Calculated properties

PBEsol on r2SCAN+rVV10 geometries run on Pca2_1 HfO2 (001) slab in vacuum (6 cation layers), polar c axis, 1×2 cell, 2 OH⁻ on the P+ face and 2 H⁺ on the P− face, 1 Mg_Hf + 1 V_O per 52 Å² cell, Mg in the outermost cation layer of the P+ face (remark: the same calculation in r2SCAN+rVV10 missed its lab check; the doped film is only metastable with the dopants in the middle) finished: segregation energy from the film's middle (negative if favorable) = -0.451 eV per Mg